First-principles data

Formula, Space group, System, Method, Remark, Electron affinity [eV]
Cs₂ZnBr₄, "Pnma, orthorhombic", "(100) surface plane, terminated by Br over Cs, from the bulk band edges", r²SCAN+rVV10, -, 1.60
MgCd₃Se₄, "P4̄3m, cubic", "(110) surface plane, terminated by Cd₂Se₂ over MgCdSe₂, from the bulk band edges", r²SCAN+rVV10, -, 4.70
Ca3ZnO4, P4/mmm, "(111) surface, ending in CaO over ZnO, from the bulk band edges", HSE, -, 0.85
Sm(IO3)3·2H2O, P-1, "(010) surface, ending in half a plane of O over half a plane of H, O, 2 H, half a plane of O and IO, from the bulk band edges", HSE, 4f levels left out, 3.60
Ag₂Ga₂TeSe₃, "C2, monoclinic", "(110) surface plane, terminated by Ag over Se, from the bulk band edges", HSE, -, 4.44
K(H2SO4)(HSO4), P21/c, "(001) surface, ending in H over O (out of KO2), half a plane of S2O2, 2 O, H, O, H, O, O, S, KO (out of KO2) and H, from the bulk band edges", HSE, -, 0.52
YCrTeO₆, "P3̄1c, trigonal", "(101̄0) surface plane, terminated by Cr (out of CrTe) over half a layer of O, half a layer of O, Te (out of CrTe) and Y₂O₄, from the bulk band edges", r²SCAN+U, -, 2.62
CsSmZnTe3, Cmcm, "(011) surface, ending in Zn over 2 Te, from the bulk band edges", HSE, 4f levels left out, 3.18